Computed values

Gd2OSeF2 (P63/m) by r²SCAN -> rms displacement along one axis at 298 K (Gd) 0.070 Å, rms displacement along one axis at 298 K (O) 0.077 Å, rms displacement along one axis at 298 K (Se) 0.080 Å, rms displacement along one axis at 298 K (F) 0.091 Å
Cr2Ca2O7 (P-1) by r²SCAN+U -> rms displacement along one axis at 298 K (Ca) 0.099 Å, rms displacement along one axis at 298 K (Cr) 0.074 Å, rms displacement along one axis at 298 K (O) 0.103 Å
NaYO2 (C2/c) by r²SCAN -> rms displacement along one axis at 298 K (Na) 0.113 Å, rms displacement along one axis at 298 K (Y) 0.065 Å, rms displacement along one axis at 298 K (O) 0.078 Å
C13H14Cl2CoN2 (Imm2) by r²SCAN+rVV10 -> rms displacement along one axis at 298 K (N) 0.159 Å, rms displacement along one axis at 298 K (H) 0.224 Å, rms displacement along one axis at 298 K (Co) 0.150 Å, rms displacement along one axis at 298 K (C) 0.150 Å, rms displacement along one axis at 298 K (Cl) 0.169 Å
CdHPO3 (R-3) by r²SCAN -> rms displacement along one axis at 298 K (Cd) 0.098 Å, rms displacement along one axis at 298 K (H) 0.168 Å, rms displacement along one axis at 298 K (P) 0.089 Å, rms displacement along one axis at 298 K (O) 0.114 Å
CdCa2Sb2 (Pnma) by r²SCAN+rVV10 -> rms displacement along one axis at 298 K (Ca) 0.131 Å, rms displacement along one axis at 298 K (Cd) 0.118 Å, rms displacement along one axis at 298 K (Sb) 0.108 Å
Cu2Ag2O3 (I41/amd) by r²SCAN -> rms displacement along one axis at 298 K (Ag) 0.134 Å, rms displacement along one axis at 298 K (Cu) 0.096 Å, rms displacement along one axis at 298 K (O) 0.109 Å
Sc2Ba3O6 (I4/mmm) by r²SCAN -> rms displacement along one axis at 298 K (Ba) 0.083 Å, rms displacement along one axis at 298 K (Sc) 0.069 Å, rms displacement along one axis at 298 K (O) 0.100 Å